DFT results

Q: What does vdW-DF3-opt1 give for orthorhombic ordered MoTa0.5Nb0.5C2 [#25]?
A: The average volume per atom is 10.7 Å3/atom.

Q: What does r2SCAN give for cubic CaCu4In [#216] (under uniaxial strain of -0.75% in the [001] direction)?
A: The calculated electronic band gap is 0.00 eV.

Task: estimate the PBEsol result for tetragonal Ti2TaBi [#123].
Answer: bulk modulus K 133 GPa

Q: What does r2SCAN give for tetragonal Cu2ZnHfS4 [#121] ((001) biaxial strain, ε = +0.8%) (remark: without LO-TO splitting)?
A: The highest phonon wavenumber at q = 0 (without LO–TO splitting) is 371 cm^-1.